DFT results

When Nb3Mo2Cu in P4/mmm is calculated with rev-vdW-DF2, the V/N is 16.1 Å³ per atom.